Task: estimate the harmonic transition-state theory on rev-vdW-DF2 result for the reaction CH2N* → CH2* + N* on Mo(110) (remark: this method missed its lab check on barriers).
Answer: lg(k$_{fwd}$/s⁻¹) at 200 °C 3.9, lg(k$_{fwd}$/s⁻¹) at 300 °C 5.5, lg(k$_{fwd}$/s⁻¹) at 400 °C 6.7 and lg(k$_{rev}$/s⁻¹) at 300 °C, site-normalised, unit coverages -1.3

Task: estimate the harmonic transition-state theory on RPBE//rev-vdW-DF2 result for the step in which adsorbed CH$_{3}$OH and adsorbed Cl react to give adsorbed CH$_{3}$O and adsorbed HCl on Rh(111) (remark: only an estimate, as no saddle converged).
Answer: log10 of the forward rate coefficient in s⁻¹ per surface site at 200 °C, for unit coverages of the reactants -1.4, log10 of the forward rate coefficient in s⁻¹ per surface site at 300 °C, for unit coverages of the reactants 1.2, log10 of the forward rate coefficient in s⁻¹ per surface site at 400 °C, for unit coverages of the reactants 3.0 and lg(k$_{rev}$/s⁻¹) at 300 °C, site-normalised, unit coverages 10.7

Q: What does harmonic transition-state theory on optB88-vdW//rev-vdW-DF2 give for scission of surface-bound CHNH into surface-bound CH and NH on Ru(10$\bar{1}$5) (remark: the same calculation in rev-vdW-DF2 missed its lab check on barriers)?
A: The lg(k$_{fwd}$/s⁻¹) at 200 °C is 4.8, the lg(k$_{fwd}$/s⁻¹) at 300 °C is 6.3, the lg(k$_{fwd}$/s⁻¹) at 400 °C is 7.3 and the lg(k$_{rev}$/s⁻¹) at 300 °C, site-normalised, unit coverages is 1.0.